Sr2TmBiO6 (P21/c), (111) surface by r²SCAN -> surface energy 1.27 J/m2